Crystal & Symmetry & Case & Theory & Result \\
\hline
TaVPd & P4mm & 1/1 SL & TASK & 589 nm reflectivity 58.33 %; k at 589 nm 3.650; real refractive index (193 nm) 1.335; k at 193 nm 2.514 \\
Ag5Pd5Sn2 & Pmma & 2/2 SL & rMS-RPBEl & 589 nm reflectivity 61.42 %; real refractive index (589 nm) 2.055; k at 589 nm 3.460; real refractive index (193 nm) 1.245; k at 193 nm 1.598 \\
Ti3Si & Pmmn & - & PBEsol & 589 nm reflectivity 54.91 %; real refractive index (589 nm) 3.470; k at 589 nm 3.286; real refractive index (193 nm) 1.681; k at 193 nm 2.274 \\
YbPd2Pt & P4/mmm & - & r2SCAN & 589 nm reflectivity 55.53 %; real refractive index (589 nm) 2.917; k at 589 nm 3.301; real refractive index (193 nm) 1.511; k at 193 nm 1.986 \\
Ta4CoNi & Cmme & 1/1 SL & LAK & 589 nm reflectivity 55.39 %; real refractive index (589 nm) 3.454; k at 589 nm 3.337; real refractive index (193 nm) 1.722; k at 193 nm 2.470 \\
SnMoO4 & I4_1md & - & PBEsol & 589 nm reflectivity 15.49 %; real refractive index (589 nm) 2.264; k at 589 nm 0.247; real refractive index (193 nm) 2.168; k at 193 nm 1.112 \\
VRu2Zn & Fm-3m & - & r2SCAN & 589 nm reflectivity 67.08 %; real refractive index (193 nm) 0.962 \\
Ag5Sn & Cmmm & - & r2SCAN & 589 nm reflectivity 75.71 %; real refractive index (589 nm) 1.267; k at 193 nm 1.455 \\
NiPtSi & P4/nmm & - & mBEEF & 589 nm reflectivity 51.31 %; real refractive index (589 nm) 3.320; k at 589 nm 2.934; real refractive index (193 nm) 1.971; k at 193 nm 1.993 \\
NbVCr4 & F-43m & 1 + 1 superlattice & PBEsol & 589 nm reflectivity 68.19 %; real refractive index (193 nm) 0.875; k at 193 nm 2.728 \\